| crystal | case | theory | remark | harmonic band position averaged over modes with intensities as weights [cm-1] |
|---|---|---|---|---|
| hydroxylated α-cristobalite SiO<sub>2</sub>(101) (single silanols, 4.9 OH/nm²) | band of the O-H stretch of OH bonded to Si (3 modes per cell) at the reacting site before the step O-H* + MoOCl4 → O-MoOCl3* + HCl, simulation cell of 1.6 nm² | PBEsol | such values missed their lab check in r2SCAN+rVV10 | 3587 |